crystal  case  functional  mean bond length from Ce to Cl [Å]  mean bond length from Ce to hydroxide [Å]  mean bond length from Ce to water [Å]  number of hydrogen bonds donated to the outer waters  number of hydrogen bonds accepted from the outer waters
[CeCl(OH)(H₂O)₆]²⁺(aq)  dodecahedral, singlet  B3LYP-D4/C-PCM with 12 explicit outer waters  2.702  2.083  2.507  10  3